First-principles data

Task: estimate the GGA-PBE result for Co2Ta (Fd-3m).
Answer: DOS near EF (about ±0.4 eV) 1.385 states/eV per atom, electron spin polarization in an energy window around EF -12.57 % and largest on-site spin moment 0.339 μ_B

Task: estimate the rev-vdW-DF2 result for a two-dimensional structure of indium(I) bromide (Cmcm) (thickness of 2 layers).
Answer: energy of cleavage 0.3 J/m2

Task: estimate the GGA-PBEsol result for Ga on the Ti site in GeMg2O6Ti (R3) (site fraction 1/4).
Answer: a 5.017 Å, c-axis lattice parameter 13.76 Å, mean dopant-site bond length (CN = 6) 2.001 Å and ΔV_atom/V_atom 0.022 %

Q: What does GGA-PBE give for TiNbO4 (Cmmm)?
A: The DOS near EF (about ±0.2 eV) is 0.559 states/eV per atom.

Task: estimate the PBE+D3(BJ) result for NbS6Se2Sn3 (P-3m1).
Answer: DOS near EF (about ±0.4 eV) 0.243 states/eV per atom

Task: estimate the GGA-PBEsol result for Al2As3In(100) (I-4m2) (6.2 Å thick).
Answer: electron affinity χ 5.0 eV

Task: estimate the optB88-vdW result for the neutral Ge vacancy (next to 4 Si) in ordered Sn0.25Si1.25Ge0.5C (P1) (cell size N_atoms = 24).
Answer: DOS near EF (about ±0.4 eV) 0.135 states/eV per atom

Task: estimate the revPBE result for CrS4Ti (Cmmm).
Answer: DOS near EF (about ±0.4 eV) 0.434 states/eV per atom, electron spin polarization in an energy window around EF 68.35 % and largest on-site spin moment 2.334 μ_B

Q: What does GGA-PBE give for the (001) surface of CuP2 (P21/c) (3.5 Å film)?
A: The electron work function is 4.9 eV.

Task: estimate the GGA-PBE result for As on the S site in ordered ZnS0.5Se0.5 (Pmn21) (12.5% As substitution).
Answer: calculated width of the largest electronic gap close to EF 1.258 eV and calculated highest occupied to lowest unoccupied eigenvalue gap 0.000 eV

Task: estimate the GGA-PBEsol result for ferric oxide(0001) (R-3c) (6.6 Å thick) (remark: doubtful).
Answer: surface energy γ 1.3 J/m2
Experiment gives Fe2O3 (haematite, R-3c) a mean surface energy of 1.357 J/m² (surface free energy in vacuo).

Task: estimate the LDA result for CGeSi2(11-20) (R3m) (6.7 Å thick).
Answer: calculated band gap Eg 0.0 eV

Task: estimate the r²SCAN result for PdSeTe (P3m1).
Answer: DOS near EF (about ±0.4 eV) 0.400 states/eV per atom

Q: What does SevenNet-0 (machine-learned potential) give for beta-NOTa(001) (7.7 Å thick)?
A: The surface energy γ is 1.4 J/m2.

Task: estimate the GGA-PBE result for the (100) surface of HfCoNiSi2 (I-4m2) (7.4 Å film).
Answer: electron work function 4.2 eV

Q: What does revPBE give for Ni substituting for Fe in MnFe2Co (P2/m) (25% Ni)?
A: The DOS near EF (about ±0.4 eV) is 1.175 states/eV per atom, the electron spin polarization in an energy window around EF is -7.74 %, the net spin magnetic moment per cell is 16.91 μ_B and the largest on-site spin moment is 2.653 μ_B.